Formula & Case & Method & Remark & Result \\
\hline
an isolated pair of neutral Co atoms & lowest electronic state found, spin-unrestricted & scalar-relativistic r²SCAN & - & net number of unpaired electrons at 0.7 Å 2; net number of unpaired electrons at 0.8 Å 2; net number of unpaired electrons at 0.9 Å 2; net number of unpaired electrons at 1 Å 2; net number of unpaired electrons at 1.1 Å 2; net number of unpaired electrons at 1.2 Å 2 \\
isolated system of one neutral chlorine atom and one neutral technetium atom & lowest-energy state found, separate α and β spatial orbitals & scalar-relativistic ωB97M-V & unlike r2SCAN's & net number of unpaired electrons at 1.3 Å 0.00; net number of unpaired electrons at 1.4 Å 2; net number of unpaired electrons at 1.5 Å 2 \\
isolated system of one neutral rubidium atom and one neutral iodine atom & lowest-energy state found, separate α and β spatial orbitals & scalar-relativistic r²SCAN & - & net number of unpaired electrons at 1.3 Å 2; net number of unpaired electrons at 1.4 Å 2; net number of unpaired electrons at 1.5 Å 0.00; net number of unpaired electrons at 1.6 Å 0.00; net number of unpaired electrons at 1.8 Å 0.00; net number of unpaired electrons at 2 Å 0.00 \\
isolated system of one neutral sodium atom and one neutral cadmium atom & lowest-energy state found, separate α and β spatial orbitals & scalar-relativistic r²SCAN & - & net number of unpaired electrons at 3 Å 1 \\
isolated system of one neutral lithium atom and one neutral magnesium atom & lowest-energy state found, separate α and β spatial orbitals & scalar-relativistic r²SCAN & - & net number of unpaired electrons at 0.05 Å 3; net number of unpaired electrons at 0.07 Å 3; net number of unpaired electrons at 0.1 Å 3; net number of unpaired electrons at 0.125 Å 3; net number of unpaired electrons at 0.15 Å 3; net number of unpaired electrons at 0.2 Å 3 \\
isolated system of one neutral nitrogen atom and one neutral cobalt atom & lowest-energy state found, separate α and β spatial orbitals & scalar-relativistic r²SCAN & - & net number of unpaired electrons at 0.4 Å 2; net number of unpaired electrons at 0.5 Å 2; net number of unpaired electrons at 0.6 Å 2; net number of unpaired electrons at 0.7 Å 2; net number of unpaired electrons at 0.8 Å 2; net number of unpaired electrons at 0.9 Å 2 \\
an isolated pair of neutral Sc and Sn atoms & lowest electronic state found, spin-unrestricted & scalar-relativistic MP2 & unlike r2SCAN's & net number of unpaired electrons at 2.4 Å 3 \\
isolated system of one neutral hydrogen atom and one neutral silicon atom & lowest-energy state found, separate α and β spatial orbitals & scalar-relativistic CCSD(T) & unlike r2SCAN's & net number of unpaired electrons at 0.5 Å 1 \\
isolated system of one neutral boron atom and one neutral tantalum atom & lowest-energy state found, separate α and β spatial orbitals & scalar-relativistic ωB97M-V & unlike r2SCAN's & net number of unpaired electrons at 0.25 Å 2; net number of unpaired electrons at 0.3 Å 2; net number of unpaired electrons at 0.35 Å 2; net number of unpaired electrons at 0.7 Å 2; net number of unpaired electrons at 0.8 Å 2; net number of unpaired electrons at 1.3 Å 0.00 \\
an isolated pair of neutral Cr and Lu atoms & lowest electronic state found, spin-unrestricted & scalar-relativistic r²SCAN & spin-contaminated, so the true ground state's may differ & net number of unpaired electrons at 2 Å 3; net number of unpaired electrons at 2.2 Å 5; net number of unpaired electrons at 2.4 Å 5 \\
isolated system of one neutral rubidium atom and one neutral cadmium atom & lowest-energy state found, separate α and β spatial orbitals & scalar-relativistic CCSD(T) & unlike r2SCAN's & net number of unpaired electrons at 0.4 Å 1; net number of unpaired electrons at 0.5 Å 1 \\
isolated system of one neutral chromium atom and one neutral ruthenium atom & lowest-energy state found, separate α and β spatial orbitals & scalar-relativistic r²SCAN & - & net number of unpaired electrons at 1.2 Å 2; net number of unpaired electrons at 1.3 Å 2; net number of unpaired electrons at 1.5 Å 2; net number of unpaired electrons at 1.6 Å 2 \\
isolated system of one neutral vanadium atom and one neutral cesium atom & lowest-energy state found, separate α and β spatial orbitals & scalar-relativistic r²SCAN & - & net number of unpaired electrons at 1.3 Å 4; net number of unpaired electrons at 1.4 Å 4; net number of unpaired electrons at 1.5 Å 4; net number of unpaired electrons at 1.6 Å 4; net number of unpaired electrons at 1.8 Å 4; net number of unpaired electrons at 2 Å 6 \\
isolated system of one neutral rhodium atom and one neutral antimony atom & lowest-energy state found, separate α and β spatial orbitals & scalar-relativistic Hartree-Fock & unlike r2SCAN's & net number of unpaired electrons at 2 Å 4; net number of unpaired electrons at 2.2 Å 4 \\
isolated system of one neutral phosphorus atom and one neutral thallium atom & lowest-energy state found, separate α and β spatial orbitals & scalar-relativistic r²SCAN & - & net number of unpaired electrons at 0.8 Å 0.00; net number of unpaired electrons at 0.9 Å 0.00; net number of unpaired electrons at 1 Å 0.00; net number of unpaired electrons at 1.1 Å 0.00; net number of unpaired electrons at 1.2 Å 0.00; net number of unpaired electrons at 1.3 Å 0.00 \\
isolated system of one neutral beryllium atom and one neutral palladium atom & lowest-energy state found, separate α and β spatial orbitals & scalar-relativistic r²SCAN & - & net number of unpaired electrons at 0.9 Å 0.00; net number of unpaired electrons at 1 Å 0.00; net number of unpaired electrons at 1.1 Å 0.00; net number of unpaired electrons at 1.2 Å 0.00; net number of unpaired electrons at 1.3 Å 0.00; net number of unpaired electrons at 1.4 Å 0.00 \\
an isolated pair of neutral Xe and Hf atoms & lowest electronic state found, spin-unrestricted & scalar-relativistic LDA & unlike r2SCAN's & net number of unpaired electrons at 0.45 Å 2; net number of unpaired electrons at 1.3 Å 0.00; net number of unpaired electrons at 1.4 Å 2; net number of unpaired electrons at 1.5 Å 2; net number of unpaired electrons at 1.6 Å 2 \\
isolated system of one neutral carbon atom and one neutral palladium atom & lowest-energy state found, separate α and β spatial orbitals & scalar-relativistic ωB97M-V & unlike r2SCAN's & net number of unpaired electrons at 0.6 Å 0.00 \\
an isolated pair of neutral H and Y atoms & lowest electronic state found, spin-unrestricted & scalar-relativistic r²SCAN & - & net number of unpaired electrons at 0.05 Å 4; net number of unpaired electrons at 0.07 Å 4; net number of unpaired electrons at 0.1 Å 4; net number of unpaired electrons at 0.125 Å 4; net number of unpaired electrons at 0.15 Å 4; net number of unpaired electrons at 0.2 Å 4 \\
isolated system of one neutral cobalt atom and one neutral thallium atom & lowest-energy state found, separate α and β spatial orbitals & scalar-relativistic r²SCAN & - & net number of unpaired electrons at 1.4 Å 0.00; net number of unpaired electrons at 1.6 Å 2; net number of unpaired electrons at 1.8 Å 2; net number of unpaired electrons at 2 Å 2; net number of unpaired electrons at 2.2 Å 2; net number of unpaired electrons at 2.4 Å 2 \\
isolated system of one neutral oxygen atom and one neutral rhenium atom & lowest-energy state found, separate α and β spatial orbitals & scalar-relativistic r²SCAN & - & net number of unpaired electrons at 0.5 Å 1; net number of unpaired electrons at 0.6 Å 1; net number of unpaired electrons at 0.7 Å 1; net number of unpaired electrons at 0.8 Å 1; net number of unpaired electrons at 0.9 Å 1; net number of unpaired electrons at 1 Å 1 \\
Li + Li system (two neutral atoms in free space) & lowest-energy state found, separate α and β spatial orbitals & scalar-relativistic LDA & unlike r2SCAN's & net number of unpaired electrons at 0.5 Å 0.00; net number of unpaired electrons at 0.6 Å 0.00; net number of unpaired electrons at 1.2 Å 0.00; net number of unpaired electrons at 1.3 Å 0.00 \\
isolated system of one neutral indium atom and one neutral lanthanum atom & lowest-energy state found, separate α and β spatial orbitals & scalar-relativistic r²SCAN & - & net number of unpaired electrons at 2.6 Å 4; net number of unpaired electrons at 2.8 Å 4 \\
isolated system of one neutral nickel atom and one neutral platinum atom & lowest-energy state found, separate α and β spatial orbitals & scalar-relativistic r²SCAN & - & net number of unpaired electrons at 0.35 Å 0.00; net number of unpaired electrons at 0.4 Å 0.00; net number of unpaired electrons at 0.45 Å 0.00; net number of unpaired electrons at 0.5 Å 0.00; net number of unpaired electrons at 0.6 Å 0.00; net number of unpaired electrons at 0.7 Å 0.00 \\